Simulation summary

added Ga atom in a-SiBCN (8% H), Fermi level at mid-gap by HSE06 on r2SCAN geometries (remark: not checked against measurements; the glass is a bond-switching model; the guest binds to a flaw of the glass in some cells) => minimum-energy charge state q 1 e
extra gallium atom in organosilicate glass (SiCOH) in which every Si bears one methyl group, Fermi level at mid-gap by r2SCAN+rVV10 on r2SCAN geometries (remark: not checked against measurements; the glass is a bond-switching model) => minimum-energy charge state q 1 e